First-principles data

## Li$_{3}$Zn$_{2}$In$_{3}$Se$_{4}$S$_{4}$ (P2$_{1}$/m, No. 11)
r2SCAN+rVV10 results
calculated electronic band gap: 1.85 eV

## ZrSeS (P$\bar{3}$m1, No. 164)
HSE06 results
calculated electronic band gap: 0.97 eV
observed: band gap 1.46 eV (single crystal, n-type, approximate)